We ran TASK on r2SCAN geometries on ZnO in the P63mc structure containing 5.9×10²⁰ selenium impurities per cubic centimeter on 1.39% of the oxygen lattice positions (neutral dopants on a regular lattice, r2SCAN cell of the dopant-free crystal, SOC off) (remark: not checked against measurements) and found that its ΔE on doping of the lowest split VBM level is -0.099 eV, its spectral weight w of the lowest-lying state split from the VB edge is 22 %, its dopant-induced energy shift of the second-lowest-lying state split from the valence-band edge is 0.087 eV and its share of the valence-band-edge spectral weight in the second-lowest split level is 69 %. We ran r2SCAN on P63mc ZnO containing 2.6×10²¹ cm⁻³ of Ge_Zn substitutional defects (6.25% of Zn sites) (neutral dopants on a regular lattice, r2SCAN cell of the dopant-free crystal, SOC off) (remark: not checked against measurements) and found that its ΔE on doping of the lowest split VBM level is -0.451 eV, its spectral weight w of the lowest-lying state split from the VB edge is 9 %, its dopant-induced energy shift of the second-lowest-lying state split from the valence-band edge is 0.144 eV and its share of the valence-band-edge spectral weight in the second-lowest split level is 63 %. When 4H-SiC (P63mc) doped with 7.6×10²⁰ cm⁻³ Ga (1.56% of the C sublattice) (periodically repeated neutral dopants, h site coordinated by 4 Si, r2SCAN lattice constants of the pristine host, site symmetry 3m, no SOC) is calculated with LAK on r2SCAN geometries (remark: not checked against measurements; another form is close in energy, and other methods may prefer it), the dopant-induced shift ΔE of the lowest-lying sublevel of the majority-spin valence-band edge is -0.133 eV, the majority-spin VB edge spectral weight in the lowest split component is 79 %, the doping-induced shift of the second-lowest level of the split valence band edge (majority spin) is 0.962 eV and the spectral weight of the second-lowest VBM-derived level (majority spin) is 17 %. We ran r2SCAN on 4H-SiC (P63mc) with Ge on 2.08% of the C sites (1.0×10²¹ cm⁻³) (periodic array of neutral dopants, site beside 4 Si (quasi-cubic), at the undoped r2SCAN lattice, site symmetry 3m, no spin-orbit coupling) (remark: not checked against measurements; another form is close in energy, and other methods may prefer it) and found that its ΔE on doping of the lowest split VBM level is -0.298 eV, its spectral weight w of the lowest-lying state split from the VB edge is 42 %, its dopant-induced energy shift of the second-lowest-lying state split from the valence-band edge is 0.330 eV and its share of the valence-band-edge spectral weight in the second-lowest split level is 54 %.